Compound & System & Functional & Remark & Result \\
\hline
single-silanol-terminated (101) surface of α-cristobalite SiO2 with a hydroxyl density of 4.9 nm⁻² & etch step (*O)TiF3 + HF(g) → *OH + TiF4(g) (HF breaking the last Ti-O back bond; once the site has reacted with 2 HF; Ti in place of the reacting Si atom; the site also has a dative bond to *OH), 1.63 nm² slab model & transition-state theory on HSE06-D3(BJ)//r²SCAN+rVV10 with a ωB97M-V cluster correction & r2SCAN+rVV10 missed its lab check on barriers; a higher saddle may lie on the way; the products lie above the transition state & log10(r/s⁻¹) for barrier crossing per vacant site from the gas at 1 Torr and 25 °C -6.8; log10(r/s⁻¹) for barrier crossing per vacant site from the gas at 1 Torr and 250 °C -3.1; log10(r/s⁻¹) for barrier crossing per vacant site from the gas at 1 Torr and 600 °C -1.1; log base 10 of the per-second reaction rate constant of the adsorbed species at 25 °C -4.5; log base 10 of the per-second reaction rate constant of the adsorbed species at 250 °C 2.5; log base 10 of the per-second reaction rate constant of the adsorbed species at 600 °C 6.2 \\
clean Si0.5Ge0.5(001)-(2×1) with ain-plane = a_Si (ε = −2.0%) & reaction SiH2Cl2(g) → SiHCl2* + H* (dissociative adsorption; SiHCl2 goes to the Si atom and H to the Ge atom) at the two atoms of one dimer (bare Si and bare Ge), lateral cell area of 2.36 nm² & transition-state theory on r²SCAN+rVV10 & this method missed its lab check on barriers; one random arrangement of the alloy & log10(rate/s⁻¹) per free site from the gas at 1 Torr, 400 °C 1.0; log10(rate/s⁻¹) per free site from the gas at 1 Torr, 600 °C 1.1; log10(rate/s⁻¹) per free site from the gas at 1 Torr, 800 °C 1.3; log10(rate/s⁻¹) per free site from the gas at 1 Torr, 1000 °C 1.4; log10[k(400 °C)/s⁻¹], starting from the adsorbed state 8.8; log10[k(600 °C)/s⁻¹], starting from the adsorbed state 9.6 \\
Si(111), with one H on each top Si atom & reaction Si-H* + MoO2Cl2 → Si-MoO2Cl* + HCl (ligand exchange on a hydrogen-ended surface), 1.15 nm² cell & transition-state theory on r²SCAN+rVV10 & not checked against measurements & log10(rate/s⁻¹) per free site from the gas at 1 Torr, 100 °C -14.5; log10(rate/s⁻¹) per free site from the gas at 1 Torr, 200 °C -11.2; log10(rate/s⁻¹) per free site from the gas at 1 Torr, 300 °C -9.0; log10(rate/s⁻¹) per free site from the gas at 1 Torr, 400 °C -7.4; log10[k(100 °C)/s⁻¹], starting from the adsorbed state -6.2; log10[k(200 °C)/s⁻¹], starting from the adsorbed state -2.3 \\